TiV₂S₄ [No. 53] by r²SCAN → V/N 16.7 Å3/atom
AcCuMgS₃ [No. 63] by HSEsol → V/N 20.7 Å3/atom
LaScSe₃ [No. 62] by r²SCAN → V/N 24.7 Å3/atom
KNa₃Si₄ [No. 9] by r²SCAN → V/N 25.7 Å3/atom
LiFeRhO₄ [No. 74] by r²SCAN+U → V/N 10.3 Å3/atom
Zr₆CoSb₂ [No. 189] by GGA-PBE → V/N 21.3 Å3/atom
CsTlI₄ [No. 140] by r²SCAN+rVV10 → V/N 49.7 Å3/atom
Ta8W3Re5S2 [P4mm] by r²SCAN → V/N 16.6 Å3/atom